DFT results

DFT (r2SCAN) run on monoclinic Ga8Al3 [C2/m] finished: ε_2 at 0.5 eV excluding the intraband (Drude) term = 207, ε_2 at 0.75 eV excluding the intraband (Drude) term = 143, ε_2 at 1 eV excluding the intraband (Drude) term = 82, ε_2 at 1.25 eV excluding the intraband (Drude) term = 45, ε_2 at 1.5 eV excluding the intraband (Drude) term = 33, ε_2 at 2 eV excluding the intraband (Drude) term = 13
DFT (r2SCAN) run on CaY3Co8P8 [P4/mmm] finished: N_3d(E_F) of Ca in states/(eV·Ca atom) = 0.19, N_4d(E_F) of Y in states/(eV·Y atom) = 0.38, N_3d(E_F) of Co in states/(eV·Co atom) = 0.50, N_3p(E_F) of P in states/(eV·P atom) = 0.16
DFT (r2SCAN) run on orthorhombic SrAuCd [Pnma] finished: reflectivity (450 nm) = 57 %, reflectivity (550 nm) = 60 %, reflectivity (633 nm) = 60 %, reflectivity (650 nm) = 59 %
DFT (r2SCAN) run on Sr3Pd2Au2Si4 [Immm] finished: CIELAB lightness L* = 76, CIE 1976 a* coordinate = -1, CIE b* = 9, C*_ab = 9